First-principles data

the gas-phase dissociation CrO2Me2 → Cr(O)Me2 + O
functional: B2GP-PLYP-D3(BJ)//ωB97X-D3(BJ)
remark: not checked against measurements; the double hybrid and the other functionals disagree; spin-contaminated
dissociation energy at 0 K: 6.36 eV

Hf(SiH3)Cl3 → Hf(SiH3)Cl2 + Cl (gas phase)
functional: r2SCAN-D4//ωB97X-D3(BJ)
remark: not checked against measurements
dissociation energy at 0 K: 5.47 eV

gas-phase dissociation GaH2(NEt2) → GaH2 + NEt2
functional: PBE0-D3(BJ)//ωB97X-D3(BJ)
remark: not checked against measurements
dissociation energy at 0 K: 3.24 eV

the gas-phase dissociation HfCl3(OtBu) → HfCl2(OtBu) + Cl
functional: ωB97M-V//ωB97X-D3(BJ)
remark: not checked against measurements
dissociation energy at 0 K: 5.33 eV

CHClI2 → CHClI + I (gas phase)
functional: r2SCAN-D4//ωB97X-D3(BJ)
remark: not checked against measurements
dissociation energy at 0 K: 1.69 eV

gas-phase dissociation WF5(NHtBu) → WF4(NHtBu) + F
functional: B2GP-PLYP-D3(BJ)//ωB97X-D3(BJ)
remark: not checked against measurements
dissociation energy at 0 K: 4.42 eV

gas-phase dissociation ZrCl4(OMe2) → ZrCl4 + Me2O
functional: B2GP-PLYP-D3(BJ)//ωB97X-D3(BJ)
remark: not checked against measurements
dissociation energy at 0 K: 0.81 eV

gas-phase dissociation Nb(NtBu)Cl2 → Nb(NtBu)Cl + Cl
functional: PBE0-D3(BJ)//ωB97X-D3(BJ)
remark: not checked against measurements
dissociation energy at 0 K: 4.89 eV

the gas-phase dissociation OsBr3 → OsBr2 + Br
functional: B2GP-PLYP-D3(BJ)//ωB97X-D3(BJ)
remark: not checked against measurements
dissociation energy at 0 K: 2.71 eV

the gas-phase dissociation (CF3)2C=CH2 → CF3CCH2 + CF3, parent molecule: hexafluoroisobutene
functional: CCSD(T)//ωB97X-D3(BJ)
remark: not checked against measurements
dissociation energy at 0 K: 4.57 eV

the gas-phase dissociation MnO(OH) → Mn(OH) + O
functional: ωB97M-V//ωB97X-D3(BJ)
remark: not checked against measurements; spin-contaminated
dissociation energy at 0 K: 4.15 eV

RhCl + PF3 dissociation channel of the isolated RhCl(PF3) molecule
functional: PBE0-D3(BJ)//ωB97X-D3(BJ)
remark: not checked against measurements; a ground state's spin is unsure
dissociation energy at 0 K: 1.90 eV

Pb(OH)3 + OH dissociation channel of the isolated Pb(OH)4 molecule
functional: B2GP-PLYP-D3(BJ)//ωB97X-D3(BJ)
remark: not checked against measurements
dissociation energy at 0 K: 2.42 eV

gas-phase dissociation W(O)Me2 → WMe2 + O
functional: ωB97M-V//ωB97X-D3(BJ)
remark: not checked against measurements; a ground state's spin is unsure
dissociation energy at 0 K: 7.62 eV

the gas-phase dissociation EtOH → CH2CH2OH + H, parent molecule: ethanol
functional: PBE0-D3(BJ)//ωB97X-D3(BJ)
remark: not checked against measurements
dissociation energy at 0 K: 4.16 eV

Sn(NH2)2 + NH2 dissociation channel of the isolated Sn(NH2)3 molecule
functional: r2SCAN-D4//ωB97X-D3(BJ)
remark: not checked against measurements
dissociation energy at 0 K: 1.28 eV

SbF5 → SbF4 + F (gas phase)
functional: CCSD(T)//ωB97X-D3(BJ)
remark: not checked against measurements
dissociation energy at 0 K: 4.53 eV

gas-phase dissociation TiCp(OH)2 → Ti(OH)2 + Cp
functional: r2SCAN-D4//ωB97X-D3(BJ)
remark: not checked against measurements
dissociation energy at 0 K: 4.00 eV

the gas-phase dissociation SOF3 → SF3 + O
functional: B2GP-PLYP-D3(BJ)//ωB97X-D3(BJ)
remark: not checked against measurements
dissociation energy at 0 K: 3.90 eV

the gas-phase dissociation CFCl2I → CFCl2 + I
functional: B2GP-PLYP-D3(BJ)//ωB97X-D3(BJ)
remark: not checked against measurements
dissociation energy at 0 K: 1.81 eV

the gas-phase dissociation In(NHMe)3 → In(NHMe)2 + NHMe
functional: B2GP-PLYP-D3(BJ)//ωB97X-D3(BJ)
remark: not checked against measurements
dissociation energy at 0 K: 2.65 eV

gas-phase dissociation C5F12 → n-C3F7 + C2F5, parent molecule: perfluoropentane
functional: PBE0-D3(BJ)//ωB97X-D3(BJ)
remark: not checked against measurements
dissociation energy at 0 K: 3.34 eV

the gas-phase dissociation CHF2CHF2 → CHF2CHF + F, parent molecule: 1,1,2,2-tetrafluoroethane
functional: CCSD(T)//ωB97X-D3(BJ)
remark: not checked against measurements
dissociation energy at 0 K: 5.09 eV

the gas-phase dissociation CHF2CHF → C2HF3 + H, parent molecule: 1,2,2-trifluoroethyl radical
functional: CCSD(T)//ωB97X-D3(BJ)
remark: not checked against measurements
dissociation energy at 0 K: 1.82 eV